Simulation summary

DFT (r2SCAN) gives the Pb 4f XPS peak of SnPb3Te4 [Pm-3m, cubic] (reference: lead, in space group 225) a binding energy from the valence band top of 137.75 eV, a binding energy shift of 0.85 eV, an initial state part of the shift of 0.37 eV and a screening part of the shift of 0.48 eV.
DFT (r2SCAN) gives IrSrO4 [Pbcm, orthorhombic] a mean phonon frequency of 341 cm-1, a Debye temperature of the mean phonon frequency of 654 K, a widest phonon gap of 43 cm-1, a zero point energy of 63.4 meV/atom and an isochoric specific heat at 298 K of 0.339 J/(g K).
DFT (r2SCAN) gives α-Zn2BaAs2 a band gap's slope at 300 K of 0.00 meV/K, a band gap's zero point shift of -23 meV, a band gap's shift at 300 K of -20 meV, a band gap's change from 0 to 300 K of 3 meV and a mean electronic permittivity of 12.50.
DFT (r2SCAN) predicts that PbO2 [Pnma] has a nearest neighbours (Pb–O) of 2.20 Å.